DFT results

Calculations on the gas-phase dissociation InMe2(OSiMe3)⁺ → InMe(OSiMe3) + CH3⁺ with ωB97M-V//ωB97X-D3(BJ) (remark: not checked against measurements) yield a dissociation energy at 0 K of 3.89 eV. Calculations on the gas-phase dissociation Pd(O2CH)⁻ (rearranged) → Pd⁻ + O2CH with ωB97M-V//ωB97X-D3(BJ) (remark: not checked against measurements) yield a dissociation energy at 0 K of 4.18 eV. Calculations on the gas-phase dissociation BMe2(OSiMe3)⁺ → BMe(OSiMe3) + CH3⁺ with ωB97M-V//ωB97X-D3(BJ) (remark: not checked against measurements) yield a dissociation energy at 0 K of 5.08 eV. Calculations on the reaction Zn(SH)⁺(g) → Zn⁺(g) + SH(g) with ωB97M-V//ωB97X-D3(BJ) (remark: not checked against measurements) yield a dissociation energy at 0 K of 2.53 eV. Calculations on the gas-phase dissociation Al(CH2Ph)Cl2⁻ → AlCl2⁻ + CH2Ph with ωB97M-V//ωB97X-D3(BJ) (remark: not checked against measurements) yield a dissociation energy at 0 K of 1.61 eV. With ωB97M-V//ωB97X-D3(BJ), we obtain for the gas-phase dissociation AsMe2(iPr)⁺ → AsMe(iPr)⁺ + CH3 (remark: not checked against measurements) a dissociation energy at 0 K of 2.33 eV. With ωB97M-V//ωB97X-D3(BJ), we obtain for the gas-phase dissociation CF3C≡CF⁻ → CF3CC + F⁻ (parent molecule: tetrafluoropropyne) (remark: not checked against measurements) a dissociation energy at 0 K of 3.28 eV. Calculations on the dissociation of gas-phase PS⁺ into P⁺ and S with ωB97M-V//ωB97X-D3(BJ) (remark: not checked against measurements) yield a dissociation energy at 0 K of 7.03 eV. With ωB97M-V//ωB97X-D3(BJ), we obtain for the gas-phase dissociation Co(EtCp)⁺ → Co⁺ + EtCp (remark: not checked against measurements; unsure, as CCSD(T) disagrees) a dissociation energy at 0 K of 3.69 eV. Calculations on the gas-phase dissociation SnMe3(SMe)⁺ → SnMe2(SMe) + CH3⁺ with ωB97M-V//ωB97X-D3(BJ) (remark: not checked against measurements) yield a dissociation energy at 0 K of 4.58 eV. Calculations on the gas-phase dissociation SiOFBr⁻ → SiOF + Br⁻ with ωB97M-V//ωB97X-D3(BJ) (remark: not checked against measurements) yield a dissociation energy at 0 K of 2.11 eV. With ωB97M-V//ωB97X-D3(BJ), we obtain for the gas-phase dissociation Se(NEtMe)(OH)⁺ → Se(OH) + NEtMe⁺ (rearranged) (remark: not checked against measurements; the ion is at best metastable) a dissociation energy at 0 K of -0.29 eV. With ωB97M-V//ωB97X-D3(BJ), we obtain for the unimolecular gas-phase decomposition of the rearranged NiHI monocation to NiH⁺ + I (remark: not checked against measurements) a dissociation energy at 0 K of 2.73 eV. With ωB97M-V//ωB97X-D3(BJ), we obtain for RhBr(CO)3⁺ → RhBr(CO)2⁺ + CO (gas phase) (remark: not checked against measurements) a dissociation energy at 0 K of 1.52 eV. With ωB97M-V//ωB97X-D3(BJ), we obtain for the gas-phase dissociation Ru(Me-amd)2(CO)⁻ (rearranged) → Ru(Me-amd)2⁻ + CO (Me-amd: N,N'-dimethylacetamidinato) (remark: not checked against measurements; far from the other functionals; the double hybrid and the other functionals disagree) a dissociation energy at 0 K of 2.12 eV. Calculations on the gas-phase unimolecular decomposition of the BClBr2 cation to BBr2 + Cl⁺ with ωB97M-V//ωB97X-D3(BJ) (remark: not checked against measurements) yield a dissociation energy at 0 K of 7.68 eV. Calculations on the gas-phase dissociation GeH(OH)2⁺ → GeH(OH)⁺ + OH with ωB97M-V//ωB97X-D3(BJ) (remark: not checked against measurements) yield a dissociation energy at 0 K of 4.25 eV. With ωB97M-V//ωB97X-D3(BJ), we obtain for the gas-phase dissociation LaOBr⁻ → LaO + Br⁻ (remark: not checked against measurements) a dissociation energy at 0 K of 2.04 eV. With ωB97M-V//ωB97X-D3(BJ), we obtain for the gas-phase dissociation Ru(MeCp)(dmpd)⁻ (rearranged) → Ru(dmpd)⁻ + MeCp (dmpd: 2,4-dimethylpentadienyl) (remark: not checked against measurements; the ion is at best metastable) a dissociation energy at 0 K of 4.30 eV. With ωB97M-V//ωB97X-D3(BJ), we obtain for the gas-phase dissociation Co(NH2)(chd)⁻ → Co(chd)⁻ + NH2 (chd: 1,3-cyclohexadiene) (remark: not checked against measurements; a ground state's spin is unsure) a dissociation energy at 0 K of 3.66 eV. Calculations on O⁻ formation from gas-phase WO2(NH2)⁻ by neutral loss of WO(NH2) with ωB97M-V//ωB97X-D3(BJ) (remark: not checked against measurements) yield a dissociation energy at 0 K of 7.81 eV. Calculations on the breakup of free H3PO3⁺ into the OH⁺ fragment ion and its neutral partner HOPHO (parent molecule: phosphonic acid) with ωB97M-V//ωB97X-D3(BJ) (remark: not checked against measurements) yield a dissociation energy at 0 K of 7.42 eV. With ωB97M-V//ωB97X-D3(BJ), we obtain for the gas-phase dissociation InS⁻ → In + S⁻ (remark: not checked against measurements) a dissociation energy at 0 K of 3.53 eV. With ωB97M-V//ωB97X-D3(BJ), we obtain for the gas-phase dissociation LaMe3⁻ → LaMe2⁻ + CH3 (remark: not checked against measurements) a dissociation energy at 0 K of 2.59 eV. Calculations on the gas-phase dissociation HfF4(OMe2)⁻ → HfF3(OMe2) + F⁻ with ωB97M-V//ωB97X-D3(BJ) (remark: not checked against measurements; the ion is at best metastable; a dipole-bound anion wouldn't show in this basis) yield a dissociation energy at 0 K of 3.37 eV. Calculations on the gas-phase dissociation SiFCl3⁻ → SiCl3⁻ + F with ωB97M-V//ωB97X-D3(BJ) (remark: not checked against measurements) yield a dissociation energy at 0 K of 4.18 eV. With ωB97M-V//ωB97X-D3(BJ), we obtain for the gas-phase dissociation SnMe3(GeH3)⁻ → SnMe3 + GeH3⁻ (remark: not checked against measurements; the ion is at best metastable) a dissociation energy at 0 K of 1.00 eV. Calculations on the gas-phase dissociation iBu⁺ (rearranged) → iPr + CH2⁺ (parent molecule: isobutyl radical) with ωB97M-V//ωB97X-D3(BJ) (remark: not checked against measurements) yield a dissociation energy at 0 K of 8.02 eV. Calculations on the gas-phase dissociation HfCl3(OMe)⁻ → HfCl2(OMe)⁻ + Cl with ωB97M-V//ωB97X-D3(BJ) (remark: not checked against measurements) yield a dissociation energy at 0 K of 4.98 eV. Calculations on the gas-phase dissociation GaMe2(NCO)⁺ → GaMe(NCO) + CH3⁺ with ωB97M-V//ωB97X-D3(BJ) (remark: not checked against measurements) yield a dissociation energy at 0 K of 3.57 eV. With ωB97M-V//ωB97X-D3(BJ), we obtain for the gas-phase dissociation IrCp(NH3)⁻ (rearranged) → Ir(NH3) + Cp⁻ (remark: not checked against measurements) a dissociation energy at 0 K of 1.86 eV. Calculations on the breakup of free CH2(SiH3)2⁺ into the SiH3⁺ fragment ion and its neutral partner CH2SiH3 (parent molecule: 1,3-disilapropane) with ωB97M-V//ωB97X-D3(BJ) (remark: not checked against measurements) yield a dissociation energy at 0 K of 1.82 eV.